{"compound": "p(2×2)-O/Ir(111) (0.25 ML, fcc hollow)", "system": "surface Ir atom (bonded to 9 Ir, and to C of the adsorbate; 1.1 Å below the adsorbate-free surface's top heavy atom; one of 2 alike) beside reacted InMe3 (split into CH3In (on Ir) and 2 × CH3 (on Ir)), coverage = 0.98/nm2", "method": "RPBE ΔSCF on r2SCAN+rVV10 geometries", "remark": "its lab check passed, but had no case like this; other products may be lower", "Ir 4f7/2 binding energy (referenced to the Fermi level, calibrated to one measured line) [eV]": 60.39, "Ir 4f7/2 core-level shift with respect to the substrate line [eV]": -0.42}